Simulation summary

Crystal & Space group & Method & Volume [Å³/atom] \\
\hline
TlBiTe$_{2}$ (thallium bismuth telluride) & R$\bar{3}$m & BEEF-vdW & 38 \\